Simulation summary

## fluorine interstitial at the Σ75 asymmetric grain boundary (3 -4 0)/(2 -11 10) in face-centered cubic copper, misorientation angle 52.2°, site 9 of 62, sorted from most to least stable with an ML potential, 1.04 solute atoms nm⁻²
r²SCAN results
remark: not checked against measurements
segregation energy from its most stable site in bulk Cu (negative if bound): -0.99 eV